1. FeCu3 (110) surface in P4/mmm, #123, 3.6 Å film: PBE surface energy per unit area 1.64 J/m^2
2. Ga2AlSb3 (100) surface in Imm2, #44, 8.7 Å film: r²SCAN surface energy per unit area 0.59 J/m^2
3. Na4MgTe2Cl2 (100) surface in I4/mmm, #139, 8.8 Å film: PBE surface energy per unit area 0.16 J/m^2
4. Ni2InSb (100) surface in Pmn21, #31, 7.6 Å film: PET-OMat-S (machine-learned potential) surface energy per unit area 1.03 J/m^2
5. MnS2 (manganese disulphide) in Pa-3, #205, (001) surface plane, 8.2 Å film: MACE-MPA-0 (machine-learned potential) surface energy per unit area 0.77 J/m^2
6. Mn2GaB in Pmn21, (010) surface, 6.5 Å film: PBEsol surface energy per unit area 1.74 J/m^2
7. ordered Sc0.5Al0.5N (11-20) surface in R-3m, #166, 4.5 Å film: PBEsol surface energy per unit area 3.11 J/m^2
8. Ba2LaTaO6 (010) surface in C2/m, #12, 12.1 Å film: SevenNet-l3i5 (machine-learned potential) surface energy per unit area 0.94 J/m^2